Calculated properties

Q: What does mBEEF give for Pb8S5SeTe2 in P2/m?
A: The calculated max. energy gap near EF is 0.600 eV and the calculated ε(lowest unoccupied) − ε(highest occupied) is 0.600 eV.

Task: estimate the PBEsol result for the (10-10) surface of Sc4RhPd2Ga in R-3m (5.3 Å film).
Answer: calculated band gap 0.00 eV

Q: What does GW (G0W0@r2SCAN) give for Rb5AuO2Te in P4/mmm?
A: The strong-absorption onset (α = 10 μm⁻¹) is 3.807 eV, the R at 589 nm is 9.311 %, the refractive index at 589 nm is 1.878, the k at 589 nm is 0.000, the refractive index at 193 nm is 1.898 and the k at 193 nm is 1.152.

Q: What does r2SCAN give for the (11-20) surface of MnFe3Ni in R3m (6.1 Å film) (remark: doubtful: it includes the strain energy of another functional's geometry)?
A: The surface energy is 1.54 J/m2.

Q: What does DD-r2SCANH give for SiO2 in Ama2?
A: The calculated max. energy gap near EF is 10.62 eV and the calculated ε(lowest unoccupied) − ε(highest occupied) is 10.62 eV.
In the lab, SiO2 (amorphous, fused silica) shows a band gap of 8.7 eV.

Q: What does HSE06 give for AgCd2AlTe4 in I-42m?
A: The calculated max. energy gap near EF is 1.756 eV and the calculated ε(lowest unoccupied) − ε(highest occupied) is 1.756 eV.

Task: estimate the PBEsol result for Ag2SnSe3 in Imm2.
Answer: cell volume per atom 27.0 Å^3/atom

Q: What does r2SCAN+SOC give for Rh_Ir (q = 0) in Ti2IrRh9 in P4/mmm (48-atom cell)?
A: The density of states N(E) averaged over approximately EF ± 0.4 eV is 0.867 states/eV per atom.

Task: estimate the HSE06+D3 result for a sheet of CdAt2 in P-3m1 (2 layers).
Answer: ionization energy 6.34 eV

Q: What does r2SCAN+SOC give for the (100) surface of SrIr2In2 in I4/mmm (6.7 Å film)?
A: The WF is 4.12 eV.

Task: estimate the r2SCAN result for AcLaTl2Te3Se in Pm.
Answer: cell volume per atom 38.2 Å^3/atom

Q: What does rMS-RPBEl give for the (010) surface of Sc5ZrN6 in C2/m (14.3 Å film)?
A: The WF is 1.85 eV.

Q: What does SCAN+rVV10 give for Si_P (site 4 of 5) in In4Al2NP5 in Pm (1 in 10) (remark: doubtful: it includes the strain energy of another functional's geometry)?
A: The substitutional energy is 2.01 eV.

Task: estimate the vdW-DF3-opt1 result for B_C in Ta2Mo2CN in P-3m1 (1 in 4).
Answer: density of states N(E) averaged over approximately EF ± 0.4 eV 0.544 states/eV per atom

Task: estimate the r2SCAN-L result for N_C (site 1 of 6) in TiHf4NbC6 in P3m1 (1 in 24).
Answer: density of states N(E) averaged over approximately EF ± 0.4 eV 0.190 states/eV per atom

Q: What does PBE0 give for SrHOBr in P63mc?
A: The calculated max. energy gap near EF is 6.387 eV and the calculated ε(lowest unoccupied) − ε(highest occupied) is 6.387 eV.